Calculated properties

BaCrCl4 [I4/mcm], element: Cr | PBEsol+U+V (U and V by linear response) | largest moment of an atom by PBEsol+U+V: 3.46 μB
Ba2CoF6 [Fm-3m] | PBEsol+U+V (U and V by linear response) | largest moment of an atom by PBEsol+U+V: 2.56 μB
LiMnSbO4 [P4/nmm], element: Mn | PBEsol+U+V (U and V by linear response) | largest moment of an atom by PBEsol+U+V: 4.12 μB
O3-type NaCrO2, element: Cr | PBEsol+U+V (U and V by linear response) | largest moment of an atom by PBEsol+U+V: 2.51 μB
Co2P2O7 [C2/m] | PBEsol+U+V (U and V by linear response) | largest moment of an atom by PBEsol+U+V: 2.63 μB
BaOs2O6 [Amm2], element: Os | PBEsol+U+V (U and V by linear response) | largest moment of an atom by PBEsol+U+V: 1.14 μB
rock salt MnO, element: Mn | PBEsol+U+V (U and V by linear response) | largest moment of an atom by PBEsol+U+V: 4.26 μB
Sr2NbVO6 [I4/m], element: V | PBEsol+U+V (U and V by linear response) | largest moment of an atom by PBEsol+U+V: 1.50 μB